{"formula": "cubic Al3Sc (scandium trialuminide)", "sg": "Pm-3m", "case": "(211)-oriented surface, outer planes as cut: Al2/AlSc/Al2/AlSc at depths of 0.0/0.8/1.7/2.5 Å", "xc": "r2SCAN+rVV10//rev-vdW-DF2", "remark": "not checked against measurements", "vacuum work function [eV]": 4.24}
{"formula": "CH2CNHCH2* → CH2CNHCH* + H* on Rh(111)", "xc": "harmonic transition-state theory on r2SCAN+rVV10//rev-vdW-DF2", "remark": "the same calculation in rev-vdW-DF2 missed its lab check on barriers; the slab's lower magnetic state isn't used", "lg(k_fwd/s⁻¹) at 200 °C": 6.7, "lg(k_fwd/s⁻¹) at 300 °C": 7.9, "lg(k_fwd/s⁻¹) at 400 °C": 8.7, "log10 kb (s⁻¹ per site, unit coverages) at 300 °C": 6.9}
{"formula": "a-InGaZnO (In:Ga:Zn = 1:1:2)", "case": "Ga atom (bonded to 4 O; 3.94 Å from the defect) at interstitial H (charge -1; as H on metal; nearest metals Ga at 1.6 Å, Ga at 2.4 Å, In at 2.4 Å, Zn at 2.5 Å and Zn at 3.2 Å)", "xc": "HSE06 on r2SCAN geometries", "remark": "such values missed their lab check; a learned potential made the glass; usually not the lowest form at this charge", "C_Q (e²qQ/h) of ⁷¹Ga [MHz]": -13.8}
{"formula": "alpha-gallium nitride", "case": "Pt substituting for Ga, total magnetic moment 2 μB for q = +1 and 3 μB for q = 0", "xc": "DD-r2SCAN + one-dimensional multiphonon theory with HSE06 coupling", "remark": "from an extrapolated curve; such values missed their lab check badly, and real capture can be far faster", "hole trapping cross-section at 300 K, direct multiphonon mechanism, trap charge 0 before capture [cm²]": 2.2e-18}
{"formula": "CH3CHCH2(ads) on CoSi(100) with Co/Si termination", "xc": "rev-vdW-DF2", "change in zero-point energy upon adsorption [eV]": 0.05, "net Bader charge of the adsorbate [e]": -0.20, "change in work function due to adsorption of one adsorbate per 1.17 nm² [eV]": -0.40, "wavenumber of the stiffest harmonic adsorbate mode [1/cm]": 3067}
{"formula": "Mo_Se substitutional impurity in unsupported Janus monolayer MoSSe with 2H structure", "xc": "dielectric-dependent range-separated hybrid r2SCAN", "remark": "such values missed their lab check", "transition level ε(0/+1) measured from the VBM [eV]": 0.83, "transition level ε(0/+1) measured down from the CBM [eV]": 1.77, "Fermi-level position of the +1/0 charge-state transition, with the vacuum level as zero [eV]": -5.51, "transition level ε(-1/0) measured from the VBM [eV]": 1.79, "transition level ε(-1/0) measured down from the CBM [eV]": 0.81, "Fermi-level position of the 0/-1 charge-state transition, with the vacuum level as zero [eV]": -4.55}
{"formula": "diamond cubic silicon", "sg": "Fd-3m", "case": "vacancy-Li pair (V_Si–Li_i), charge +1, spin 1, about Cs symmetry, nucleus: Li with 3 Si at 2.45 to 2.54 Å, part of the defect, 2.45 Å from the atom with the most spin", "xc": "PBEsol on HSE06 geometries", "a_iso(⁷Li) [MHz]": 6.93, "dipolar HFCC A_dip of ⁷Li (A∥ = A_iso + 2A_dip) [MHz]": -1.70, "⁷Li quadrupole coupling constant (QCC) [MHz]": -0.14, "N↑ − N↓ in the atom's Voronoi cell [electrons]": 0.224}
{"formula": "quartz (silica)", "sg": "P3_221", "case": "B substituting for Si, charge +1, spin 1, about C2 symmetry, nucleus: O with 2 Si at 1.59 to 1.63 Å, 2.61 Å from the atom with the most spin, mean of 2 alike", "xc": "PBEsol on HSE06 geometries", "remark": "a lower, rearranged state exists; HSE06, which gave the structure, may spread the hole too far", "¹⁷O isotropic hyperfine coupling constant [MHz]": -1.28, "axial component of the ¹⁷O hyperfine tensor, (A∥ − A_iso)/2 [MHz]": -5.62, "¹⁷O quadrupolar coupling constant CQ [MHz]": -5.02, "N↑ − N↓ in the atom's Voronoi cell [electrons]": 0.069}
{"formula": "layered hexagonal (held flat) GaN with Sc on 50% of the cation sites", "case": "clamped to the wurtzite phase's (0001) plane at +2% biaxial strain, one quasi-random Ga24Sc24N48 cell", "xc": "r2SCAN+rVV10", "cell volume per cation [Å^3]": 23.70, "c/a ratio": 1.332, "in-plane film stress, averaged over the two in-plane directions (tensile > 0) [GPa]": -7.8}
{"formula": "ferroelectric o-phase (Pca21) Hf0.5Zr0.5O2 (001) layer between two grounded Mo (110) contacts", "case": "8 cation planes thick, ordered alloy, bcc Mo strained to fit the film, abrupt single-domain model, polarization counted from cubic fluorite, polarized from bottom to top, with one O vacancy between cation planes 4 and 5 from the bottom, on a site that is fourfold in the bulk, one per 79 Å², neutral cell", "xc": "r2SCAN+rVV10", "remark": "not checked against measurements", "uncorrected energy cost of creating a vacancy, taking O2 at 0 K as the reference state [eV]": 6.56, "defect-to-bottom-electrode electron transfer (Bader, electrode atoms only)": -0.01, "Bader electron transfer from the defect to the top electrode atoms": 0.00}
{"formula": "Co(CH3NC(CH2)NCH3)* → Co* + CH3NC(CH2)NCH3* on the Si-terminated CoSi2(111) surface", "xc": "optB88-vdW//rev-vdW-DF2", "remark": "the same calculation in rev-vdW-DF2 missed its lab check; no saddle was found on the path", "peak energy of the proposed reaction pathway with respect to the adsorbed reactant [eV]": 0.13}
{"formula": "Ru(PF3)* decomposition to Ru* + PF3* on Ru(0001) in the presence of 9.8 preadsorbed O per nm²", "case": "1.02 nm² surface supercell", "xc": "optB88-vdW//rev-vdW-DF2", "remark": "the same calculation in rev-vdW-DF2 missed its lab check on clean surfaces' barriers; the layer rearranges into a higher form than its reference, and a lower one may exist; the barrier may be too high, as the path starts above the reactants' lowest state; the saddle has no imaginary mode on a rigid slab", "transition-state energy relative to the separately adsorbed products [eV]": 1.12}
{"formula": "hexagonal MoP (molybdenum phosphide)", "sg": "P-6m2", "case": "freestanding 1.68-nm-thick (10-10)-oriented thin film, asymmetric slab of 12 atomic layers, P-terminated top surface", "xc": "PBEsol on rescaled r2SCAN geometries", "remark": "this method missed its lab check on elements' work functions", "work function Φ averaged over both faces [eV]": 4.86}
{"formula": "Ni-site S at the (011) twin boundary in NiSi (MnP structure type)", "case": "one Ni atom replaced by solute per 0.66 nm² of GB, 2.9 Å from the boundary plane", "xc": "r²SCAN", "remark": "not checked against measurements", "E_seg vs. substitutional solute in bulk NiSi (E_seg < 0: segregation favored) [eV]": -0.33}
{"formula": "cleavage of the SiF3–SH bond in gas-phase SiF3(SH)", "xc": "PBE0-D3(BJ)//ωB97X-D3(BJ)", "remark": "not checked against measurements", "energy required to break the bond at T = 0 K [eV]": 4.03}
{"formula": "aqueous GeH(GeH3)(OH)–H + F⁻ reaction (Ge–H scission, cluster model of germanium)", "case": "3 added explicit waters, c(etchant) = 1 mol/L, along the associative path", "xc": "LC-ωPBE-D3(BJ)/SMD//B3LYP-D4", "remark": "this method missed its lab check", "ΔGRC relative to isolated reactants (T = 25 °C) [kJ/mol]": 30.7, "ΔG‡(TS1) vs. separated reactants (Ge–F formation, 25 °C) [kJ/mol]": 109.0, "relative Gibbs energy of intermediate 1 (adduct, 25 °C, separated reactants = 0) [kJ/mol]": 69.7, "Gibbs energy of the 2nd intermediate with respect to the infinitely separated reactants at 25 °C (bond ruptured, new group attached to the centre) [kJ/mol]": 151.5, "relative Gibbs energy of the post-reaction complex (25 °C, separated reactants as zero) [kJ/mol]": 37.7}
{"formula": "gas-phase DEA channel GaCl3(PH3) + e⁻ → GaCl2(PH3)⁻ (as loosely bound fragments) + Cl", "xc": "PBE0-D3(BJ)//ωB97X-D3(BJ)", "remark": "not checked against measurements", "thermodynamic energy threshold E_thr at 0 K [eV]": 1.68}
{"formula": "ZrO2/SiO2 bilayer on (001) silicon", "case": "Zr atom (bonded to 6 O at 1.98 to 2.38 Å; 3.7 Å into the amorphous ZrO2 from the SiO2/ZrO2 interface nearest the channel's lower face) in a stack", "xc": "HSE06 ΔSCF", "remark": "atoms' shifts narrowly missed their lab check; one small model of the interface; a final state kept from drawing electrons into an empty level", "Zr 3d chemical shift from the average binding energy in the bulk-like region of the amorphous ZrO2 [eV]": -0.22}
{"formula": "bare monoclinic HfO2(-111)", "case": "surface Hf atom (bonded to 6 O, and to F of the adsorbate; 0.9 Å below the adsorbate-free surface's top heavy atom; one of 2 alike) beside intact adsorbed octafluorocyclobutane, coverage 0.76 per nm²", "xc": "HSE06 ΔSCF on r2SCAN+rVV10 geometries", "remark": "its lab check passed, but had no case like this; its calibration, in a metal, may not carry over; less sure for a transition metal in a compound", "Hf 4f7/2 XPS binding energy referred to the vacuum level of the surface before adsorption and calibrated to a single measured peak [eV]": 21.52}
{"formula": "bare MgO(100)", "case": "Cl atom (bonded to B, and to Mg of the surface; one of 3 alike) of intact adsorbed BCl3, coverage 0.71 per nm²", "xc": "HSE06 ΔSCF on r2SCAN+rVV10 geometries", "remark": "its lab check passed, but had no case like this; a bond of the surface opens", "Cl 2p3/2 XPS binding energy referred to the vacuum level of the surface before adsorption and calibrated to a single measured peak [eV]": 203.72}
{"formula": "a-InGaZnO (In:Ga:Zn = 1:3:2)", "case": "O atom (neighbours Ga at 1.83 Å (which has 4 O), Ga at 1.89 Å (4 O), Zn at 2.01 Å (4 O)), quenched sample no. 4, free of defects, convolved with a 1 eV broadening function, energies calibrated on the observed peak of ZnO", "xc": "r2SCAN with half a core hole", "remark": "not checked against measurements; a learned potential made the glass", "O K-edge absorption cross section at the 1st of 2 peaks [Mb]": 1.34, "σ_peak (O K-edge, 2nd of 2 peaks) [Mb]": 0.44}
{"formula": "intermediate in the aqueous oxidation of the Si-Ge bond of Si(SiH3)2(OH)-GeH3 (a cluster model of SiGe) by peracetic acid", "case": "3 further explicit waters, etchant at 1 mol/L, multistep oxidation; at this point: adduct", "xc": "B3LYP-D4/C-PCM", "internuclear distance of the scissile Si–Ge bond to the leaving group [Å]": 2.521}
{"formula": "the aqueous cleavage of the Si-Si bond of SiH2(OH)-Si(SiH3)2GeH3 (a cluster model of SiGe) by F⁻", "case": "3 further explicit waters, etchant at 1 mol/L, associative path", "xc": "LC-ωPBE-D3(BJ)/SMD//B3LYP-D4", "remark": "this method missed its lab check", "Gibbs free energy barrier at 25 °C (largest rise from the reactants or any preceding minimum) [kJ/mol]": 48.5, "log10 of the pseudo-first-order Eyring rate constant per bond in s⁻¹ at 25 °C and 1 mol/L etchant": 4.3}
{"formula": "m-zirconia", "case": "Ge substituting for Zr, total magnetic moment 1 μB for q = +1 and 0 μB for q = 0", "xc": "HSE06", "generalised configuration coordinate offset ΔQ between the +1 and 0 charge states [amu^½ Å]": 2.39, "maximum atomic displacement between charge states +1 and 0 [Å]": 0.12}